{"compound": "K2TiF5", "space_group": "Immm", "method": "r2SCAN meta-GGA", "unit-cell edge length a [Å]": 4.065, "b [Å]": 5.885, "length of lattice vector c [Å]": 11.30, "density ρ [g/cm3]": 2.715, "avg. NN distance r_NN [Å]": 2.135, "smallest interatomic separation [Å]": 1.955}
{"compound": "Pd3Te8", "space_group": "R-3", "method": "optPBE-vdW", "DOS near E_F (about ±0.4 eV) [states/eV per atom]": 0.531}